Computed values

WC predicts that Ti2IrAl5 (C222) has a DOS within ~0.2 eV of EF of 0.523 states/eV per atom.

optPBE-vdW gives V5Fe (Cmmm, no. 65) a DOS within ~0.2 eV of EF of 1.006 states/eV per atom.

DFT (LDA) predicts that TiHfS2Se2 (P-3m1, no. 164) (at a pressure of 6 GPa) has a DOS within ~0.2 eV of EF of 0.221 states/eV per atom.

rSCAN predicts that RuIn2 (P4/mmm) has a DOS within ~0.2 eV of EF of 0.427 states/eV per atom and a Fermi velocity averaged over the Fermi surface of 7.711 10⁵ m/s.

DFT-r2SCAN predicts that Ba2TiTaO6 (P4/mmm, no. 123) (constrained to the Ba2ZrTaO6 lattice) has a DOS within ~0.2 eV of EF of 0.287 states/eV per atom.

DFT-PBEsol predicts that NiAs-type IrSn (P63/mmc) (+1% biaxial strain in the (11-20) plane) has a DOS within ~0.2 eV of EF of 0.384 states/eV per atom, a Fermi velocity averaged over the Fermi surface of 7.927 10⁵ m/s, a strain energy of 2.403 meV per atom and an average of the two in-plane principal stresses (tension taken as positive) of 1.896 GPa.

DFT-PBEsol gives W3Ti (Ama2, no. 40) (constrained to the W3Mo lattice) (remark: doubtful) a DOS within ~0.2 eV of EF of 0.901 states/eV per atom.

DFT-r2SCAN gives Fe2Co3Sn (P-3m1, no. 164) a DOS within ~0.2 eV of EF of 0.184 states/eV per atom, a spin polarisation in the vicinity of the Fermi level of 60.72 % and a largest local magnetic moment (spin contribution) of 3.189 Bohr magnetons.

DFT-r2SCAN predicts that rock-salt titanium mononitride (Fm-3m, no. 225) ([001]–[110] shear strain: +3.6%) has a DOS within ~0.2 eV of EF of 0.406 states/eV per atom, a Fermi velocity averaged over the Fermi surface of 7.225 10⁵ m/s, a free-carrier plasma energy averaged over all directions of 7.844 eV, a ⟨ρλ⟩ (orientational average) of 6.001 10⁻¹⁶ Ω m², a strain energy of 7.041 meV per atom and a τ_shear of 6.444 GPa. Experimentally, unstrained TiN (Fm-3m) has a plasma energy of 7 eV.

HISS gives ZnPtAl5 (P4/mmm, no. 123) (constrained to the MgPtAl5 lattice) (remark: doubtful: the k-mesh, or the interpolation on it, may be too coarse) a DOS within ~0.2 eV of EF of 0.393 states/eV per atom.

r²SCAN-L predicts that Ti3Mg2 (R-3m) has a DOS within ~0.2 eV of EF of 1.124 states/eV per atom, a spin polarisation in the vicinity of the Fermi level of -0.13 % and a largest local magnetic moment (spin contribution) of 0.811 Bohr magnetons.

DFT-PBEsol predicts that VAu4 (I4/mmm) has a DOS within ~0.2 eV of EF of 0.630 states/eV per atom.

DFT-PBEsol gives SrCa2LaRh (P4/mmm, no. 123) (constrained to the SrCa2LaNi lattice) a DOS within ~0.2 eV of EF of 0.859 states/eV per atom, a free-carrier plasma energy averaged over all directions of 2.847 eV, an intraband plasma frequency ωp (E ∥ ab) of 2.804 eV, a c-axis Drude plasma frequency of 2.931 eV, a ⟨ρλ⟩ (orientational average) of 21.57 10⁻¹⁶ Ω m² and a ρ0λ within the basal plane of 22.63 10⁻¹⁶ Ω m².

LDA+SOC gives Ni2Pt2Al (C2/m, no. 12) a DOS within ~0.2 eV of EF of 1.032 states/eV per atom.

DFT-PBEsol predicts that LaPd2Ga (R-3m, no. 166) has a DOS within ~0.2 eV of EF of 0.546 states/eV per atom and a Fermi velocity averaged over the Fermi surface of 5.356 10⁵ m/s.

DFT-HSE06 gives Hf2MoPd (Fm-3m, no. 225) a DOS within ~0.2 eV of EF of 0.287 states/eV per atom and a Fermi velocity averaged over the Fermi surface of 6.104 10⁵ m/s.

DFT-r2SCAN gives HfNbC2 (R-3m) (+3% biaxial strain in the (11-20) plane) (remark: doubtful: the average over energy may be far from the value at the Fermi level itself, and can even change the other way) a DOS within ~0.2 eV of EF of 0.325 states/eV per atom.

AM05 gives ordered ScP0.25As0.75 (Cmmm, no. 65) (uniaxially strained by +3% along [010]) a DOS within ~0.2 eV of EF of 0.132 states/eV per atom.

TM predicts that Cd4SSe2Te (R3m, no. 160) has a DOS within ~0.2 eV of EF of 0.149 states/eV per atom.

rSCAN predicts that CaCu2SiP (I4mm, no. 107) has a DOS within ~0.2 eV of EF of 0.194 states/eV per atom.

LDA (VWN) gives Ti3W2Zn (Cmmm) a DOS within ~0.2 eV of EF of 0.993 states/eV per atom.

DFT-r2SCAN predicts that NbMoRuPt (Ama2, no. 40) has a DOS within ~0.2 eV of EF of 0.895 states/eV per atom.

DFT-PBEsol gives CaIrRuGe2 (I-4m2, no. 119) a DOS within ~0.2 eV of EF of 0.497 states/eV per atom, a shear modulus (VRH average) of 63.04 GPa, a VRH Young's modulus of 162.1 GPa, a second-order elastic constant C11 of 219.8 GPa, a second-order elastic constant C12 of 89.51 GPa and a second-order elastic constant C13 of 84.20 GPa.

DFT-r2SCAN predicts that InSbNAs (R3m) (on the lattice of InGaNAs) has a DOS within ~0.2 eV of EF of 0.318 states/eV per atom.